Calculated properties

We ran DFT (PBEsol) on TaAlW2 [Fm-3m] and found that its energy of formation is 0.14 eV/atom.